Calculated properties

According to harmonic transition-state theory on RPBE//rev-vdW-DF2, the reaction AlH3(N(CH3)3)* → AlH3* + N(CH3)3* on Al/Co-terminated CoAl(110) precovered with 6.6 Cl per nm² (A = 0.91 nm²) (remark: the layer rearranges into a higher form than its reference, and a lower one may exist; no saddle was found on the path; may be too fast, as any rise to the separated fragments isn't counted) has a log10 kf(200 °C) in s⁻¹ of 9.7, a log10 kf(300 °C) in s⁻¹ of 10.9 and a log10 kf(400 °C) in s⁻¹ of 11.7.
According to HSE06//r2SCAN+rVV10, the removal of one surface atom as PF3(g) on F-covered InP(110) at a coverage of 2.7 F atoms/nm², starting from the clean surface (cell area 1.47 nm²) (remark: not checked against measurements; a rebuilt layer, which a real surface needn't reach; an upper bound) has a ΔE_removal at the most favorable site found, with any ligands drawn from the surface of 0.95 eV.
At the HSE06 level, the magnesium–phosphorus complex (Mg_Si–P_Si) in 4H-SiC (4H polytype, charge +1, spin 1, on the quasi-cubic site of Si and the quasi-cubic site of Si, about C1 symmetry, nucleus: Mg with 4 C at 2.08 to 2.15 Å, part of the defect, 2.15 Å from the atom with the most spin) shows a ²⁵Mg nuclear quadrupole coupling constant of -14.0 MHz, an asymmetry of the EFG tensor of 0.25, a site spin magnetisation (Voronoi-cell integration) of 0.103 electrons, a net s-electron spin within the atom's projector augmented-wave sphere of -0.006 electrons, a PAW-sphere p spin population of the atom of 0.036 electrons and a d contribution to the site's PAW-sphere spin magnetisation of 0.013 electrons.
At the r2SCAN+rVV10 level, the short-circuited TiN(111)/wz-Al0.67Sc0.33N(0001)/TiN(111) heterostructure with each electrode terminated by its Ti plane (8 cation planes thick, ordered alloy with zigzag chains of the rarer cation, rock-salt TiN strained to fit the film, abrupt single-domain model, with Sc in place of all the outermost cations at its top interface) (remark: not checked against measurements; the electrode is strained by up to 5.6%; carriers spilled into the film in r2SCAN+rVV10, so barriers and fields reflect a pinned band edge, not the interface) shows a difference in average electron barrier height of the two interfaces (polarization up minus down) of 0.40 eV and a top-contact voltage for zero energy difference between opposite polarizations, to linear order of -0.19 V.
According to r2SCAN on HSE06 geometries, Mg on Al's site next to Si on Al's site in wurtzite AlN [P63mc] (charge +1, spin 1/2, about C1 symmetry, nucleus: Al with 4 N at 1.86 to 1.91 Å, 1.91 Å from the atom with the most spin) has an e²qQ/h of ²⁷Al of 4.94 MHz and a site spin magnetisation (Voronoi-cell integration) of -0.004 electrons.
According to r2SCAN ΔSCF on r2SCAN+rVV10 geometries, a Cl atom (in AlClHO; bonded to Al; accepting an H bond from O) of the adsorbed product of the step O-AlMeCl* + H2O → O-AlCl(OH)* + CH4 (earlier: AlMe2Cl monomer binds at O-H and loses Me as CH4) on hydroxylated (0001) surface of hexagonal La2O3 with 10.0 OH groups per nm² (0.83 nm⁻² coverage) (remark: its lab check passed, but had no case like this; one of several forms of this termination; the surface is metastable, as it has a lower form; the product may have lower forms; a little less sure, as it converged slowly) has a Cl 2p3/2 binding energy (referenced to the vacuum level of the adsorbate-free surface, calibrated to one measured line) of 202.98 eV.
According to PBE0-D3(BJ) on r2SCAN+rVV10 geometries, the reaction Al-O + HCl → Al-Cl + H-O of one molecule with one Al-O bond in amorphous Al3O3N network (attack on Al bonded to 4 O, cleaving one 1.7 Å bond to O that bridges 2 Al at 166°, site chosen for low product energy) (remark: the same calculation in r2SCAN+rVV10 missed its lab check on reaction energies; a learned potential made the glass; other bonds change too; the search is unsure in glasses with a metal; the molecule falls apart with no barrier; the attacked bond doesn't fully break) has a ΔE_rxn (vs. free molecule + empty glass, negative = favourable) of -0.11 eV.
At the PBEsol level, the band of the Ge-H stretch of GeH2 bonded to Ge (the lower in wavenumber of 2 such; one mode per cell) at the reacting site after the step Ge2H6(g) → Ge2H5* + H* (at the two atoms of one dimer (bare Si and bare Ge)) on pristine Si(001)(2×1) (simulation cell of 2.4 nm²) (remark: not checked against measurements; the product may have lower forms; rough, from few k-points) shows an IR band intensity per simulation cell (sum over both field directions parallel to the surface) of 76 km/mol.
At the HSE06 ΔSCF on r2SCAN geometries level, B on Si's site next to P on Si's site in HfSiO4 [I41/amd] (charge 0, atom: B with 4 O at 1.50 to 1.51 Å, part of the defect) (remark: such values missed their lab check, which had only other elements) shows a B 1s core-level binding energy shift relative to substitutional B on the Si site in charge state -1 of 0.29 eV.
At the PBEsol ΔSCF on r2SCAN+rVV10 geometries level, a C atom (in C6H5S; bonded to H and 2 C, and to Ru of the surface; C-C 1.43 to 1.44 Å, C-surface Ru 2.55 Å; one of 2 alike) of reacted PhSH (split into C6H5S (on Ru) and H (on Ru)) on uncovered (0001) face of ruthenium (0.99 nm⁻² coverage) (remark: not checked against measurements; other products may be lower) shows a core-level C 1s binding-energy shift (relative to C bonded to H and 2 C in gaseous PhSH, a weighted mean over 3 such atoms, after adding the adsorbate-free surface's work function) of -0.49 eV.
According to optB88-vdW//rev-vdW-DF2, the elementary step cyclo[CH(O)CHCH2CH2CHCH]* → 1,3-CHD* + O* over Ir(100) (chd: 1,3-cyclohexadiene) (remark: not checked against measurements) has a reaction energy relative to isolated adsorbed species, without coadsorbate interactions of -0.42 eV.
According to rev-vdW-DF2, hydrogen diffusing through bulk copper (remark: the same calculation in r2SCAN missed its lab check) has an interstitial H migration barrier of 0.32 eV.
According to transition-state theory with Eckart tunneling on ωB97M-V//ωB97X-D3(BJ), the reaction of SiH2I2 with HBr to form SiH2BrI and HI in the gas phase (remark: this method missed its lab check on rates) has a log10(k∞/k_coll) at 100 °C of -24.2, a log10(k∞/k_coll) at 200 °C of -19.8, a log10(k∞/k_coll) at 300 °C of -17.0 and a log10(k∞/k_coll) at 400 °C of -14.9.
According to RPBE on rescaled r2SCAN geometries, N trapped at a vacancy of Ta in Ta2C [P-3m1] (N next to 5 Ta and 1 C, host C displaced off the lattice sites, including the vacancy's formation, N taken from NH3 with release of H2, removed Ta referred to the pure element) (remark: not checked against measurements) has a solution energy without ZPE correction of 4.05 eV and a zero-point-corrected dissolution energy (zero-point term from r²SCAN) of 3.65 eV.
According to RPBE on r2SCAN geometries, one impact of a neutral 25 eV Xe atom on amorphous SiO2 grafted with 4.1 Si-CH3 per nm² (incident along the normal, on a line that passes 0.98 Å from H 1.2 Å above the top and 1.54 Å from H 1.4 Å above the top, slab at 0 K, at the moment of the greatest force on the projectile) (remark: not checked against measurements; one trajectory, not a mean; a learned potential made the glass) has an E_pot relative to the resting slab plus the isolated projectile of 7.11 eV.
According to B3LYP-D4/C-PCM, the aqueous oxidation of the Si-Si bond of Si(OH)3-SiH(SiH3)2 (a cluster model of silicon) by peracetic acid (3 further explicit waters, etchant at 1 mol/L, multistep oxidation) (remark: this method missed its lab check) has a free energy rise between the two structures that determine the ωB97M-V barrier (25 °C) of 54.8 kJ/mol.
According to RPBE//rev-vdW-DF2, *CH3CHCH3 → *CH3CHCH2 + *H on the N/Ti-terminated TiN(100) facet (remark: not checked against measurements) has a reaction energy relative to isolated adsorbed species, without coadsorbate interactions of 0.76 eV.
According to ωB97M-V//r2SCAN+rVV10, the ligand transfer F* + AlCl(CH3)2 → Cl* + AlF(CH3)2, which hands Cl to a top Zr atom (originally bonded to 5 F and 3 O; already with 1 Cl in place of as many F) on fluorinated monoclinic ZrO2(-111), with 18.0 F per nm² (1.33 nm² cell) (remark: not checked against measurements; the ligand ends on another atom; the starting surface has a lower form; the surface is metastable, as it has a lower form) has a net reaction energy including product desorption, relative to the separated reactants of 0.09 eV and a desorption energy of the product molecule of 1.05 eV.
According to r²SCAN, the fluorine–germanium complex (F_O–Ge_Al) in sapphire (Al2O3) (energetically preferred configuration in each charge state) (remark: the pair may not be bound; its two charges lie on unlike sites or axes; not checked against measurements) has an ε(2+/0) − Ev of 3.80 eV, a shift per unit pressure of the (+2/0) defect level measured from the valence band edge, ET − EV of 21 meV/GPa and a pressure dependence of the (+2/0) level depth below EC, d(EC − ET)/dP of 28 meV/GPa.
At the optB88-vdW//rev-vdW-DF2 level, the reaction Al(CH3)3* → Al(CH3)2* + CH3* on Al-terminated θ-CuAl2(001) precovered with 2.2 Me-amd per nm² (1.83 nm² cell, Me-amd: N,N'-dimethylacetamidinate) (remark: this method puts whole depositions too far uphill; the layer has a lower arrangement that the search missed) shows a reaction energy relative to isolated adsorbed species, without coadsorbate interactions of -0.31 eV.
According to r2SCAN ΔSCF on r2SCAN+rVV10 geometries, a C atom (in C2H5Zn; bonded to 2 H, C and Zn) of the adsorbed product of the step O-H* + ZnEt2 → O-ZnEt* + C2H6 on amorphous HfO2 with 6.7 OH groups/nm² (0.84 nm⁻² coverage) (remark: not checked against measurements; one small patch, and a learned potential made the glass; the product may have lower forms) has a C 1s binding energy shift referenced to C bonded to 2 H, C and Zn in gaseous diethylzinc of -1.09 eV, an initial-state part of the C 1s binding-energy shift relative to C bonded to 2 H, C and Zn in gaseous diethylzinc of -0.05 eV and a final-state (screening) part of the C 1s shift (relative to C bonded to 2 H, C and Zn in gaseous ZnEt2) of -1.04 eV.
At the rev-vdW-DF2//r2SCAN+rVV10 level, the reaction Y* + 3 F* + 2 HI(g) → Y vacancy + YFI2(g) + 2 HF(g) at a top Y atom (originally bonded to 8 F) on YF3(010) (1.66 nm² cell) (remark: r2SCAN+rVV10 missed its lab check on which materials etch) shows an overall reaction energy, normalised to the number of atoms removed of 5.91 eV.
According to r²SCAN, ZnO (P63mc) with V on 1.39% of the Zn sites (5.9×10²⁰ cm⁻³) (periodic array of neutral dopants, at the undoped r2SCAN lattice) (remark: not checked against measurements) has a SOC-induced change in EF − E_CBM (undoped host, rigid-band approximation, same electron concentration) of 0.000 eV.
At the RPBE ΔSCF on r2SCAN+rVV10 geometries level, an N atom (bonded to H, and to 3 Mo of the surface) of intact adsorbed NH on bare Mo(110) (coverage 0.89 per nm²) (remark: not checked against measurements) shows a shift in N 1s core ionisation energy (binding energy plus adsorbate-free surface work function) relative to nitrogen attached to 3 H in NH3 gas of -3.75 eV.